Q: What does DFT (r2SCAN) give for a Zn atom (bonded to 4 O at 1.96 to 2.03 Å) in a-InGaZnO (In:Ga:Zn = 1:1:2) (defect-free, quenched sample 5) (remark: such values missed their lab check; a learned potential made the glass)?
A: The ⁶⁷Zn NMR quadrupolar coupling parameter C_Q is 18.2 MHz and the EFG tensor asymmetry is 0.18.

Task: estimate the LAK on r2SCAN geometries result for a Zn atom (bonded to 4 O; 3.63 Å from the defect) at an O vacancy holding one H (charge -1; as H on metal; the missing O was bonded to 1 Ga and 2 Zn; nearest metals Ga at 1.6 Å, Zn at 2.4 Å, Zn at 2.8 Å, Zn at 3.3 Å and Ga at 3.3 Å) in low-density non-crystalline InGaZnO₄ (mass density 5.53 g/cm³) (remark: such values missed their lab check; a learned potential made the glass; metals trap two of the electrons, and in HSE06 such forms are almost never as stable as charge +1).
Answer: ⁶⁷Zn NMR quadrupolar coupling parameter C_Q 24.1 MHz

Q: What does LAK on r2SCAN geometries give for a Zn atom (bonded to 5 O at 2.00 to 2.17 Å) in a-InGaZnO (In:Ga:Zn = 4:2:3) (defect-free, quenched sample 3) (remark: such values missed their lab check; a learned potential made the glass)?
A: The ⁶⁷Zn NMR quadrupolar coupling parameter C_Q is 13.8 MHz.

Task: estimate the HSE06 on r2SCAN geometries result for a Zn atom (bonded to 4 O; 2.82 Å from the defect) at an O vacancy holding two H (charge +2; as one H on metal and a hydroxyl; the missing O was bonded to 2 In and 2 Zn; nearest metals Zn at 1.8 Å, Zn at 2.3 Å, In at 2.5 Å, In at 2.6 Å and Zn at 2.8 Å) in amorphous In-Zn oxide (In:Zn = 1:3) (remark: such values missed their lab check; a learned potential made the glass; the sign means little, as η is near 1).
Answer: ⁶⁷Zn NMR quadrupolar coupling parameter C_Q -22.8 MHz

Q: What does LAK on r2SCAN geometries give for a Zn atom (bonded to 4 O; 2.45 Å from the defect) at interstitial H (charge -1; as a hydroxyl; nearest metals Zn at 2.3 Å, Zn at 2.5 Å, In at 2.8 Å, In at 2.8 Å and Zn at 2.9 Å) in a-InGaZnO (In:Ga:Zn = 3:1:2) (remark: such values missed their lab check; a learned potential made the glass; it may ionize in a larger cell; metals trap two of the electrons, and in HSE06 such forms are almost never as stable as charge +1)?
A: The ⁶⁷Zn NMR quadrupolar coupling parameter C_Q is -23.7 MHz.

Q: What does DFT (r2SCAN) give for a Zn atom (bonded to 4 O; 2.93 Å from the defect) at an O vacancy holding one H (charge +1; as H on metal; the missing O was bonded to 4 Zn; nearest metals Zn at 1.9 Å, Zn at 2.1 Å, Zn at 2.4 Å, Zn at 2.8 Å and Zn at 2.9 Å) in a-InGaZnO (In:Ga:Zn = 1:1:4) (remark: such values missed their lab check; a learned potential made the glass)?
A: The ⁶⁷Zn NMR quadrupolar coupling parameter C_Q is 26.8 MHz and the EFG tensor asymmetry is 0.49.

Q: What does DFT (r2SCAN) give for a Zn atom (bonded to 4 O; 2.35 Å from the defect) at interstitial H (charge -1; as a hydroxyl; nearest metals Zn at 2.4 Å, Zn at 2.4 Å, Zn at 2.6 Å, Zn at 2.7 Å and In at 2.7 Å) in a-InGaZnO (In:Ga:Zn = 1:3:6) (remark: such values missed their lab check; a learned potential made the glass; it may ionize in a larger cell; metals trap two of the electrons, and in HSE06 such forms are almost never as stable as charge +1)?
A: The ⁶⁷Zn NMR quadrupolar coupling parameter C_Q is 10.3 MHz and the EFG tensor asymmetry is 0.78.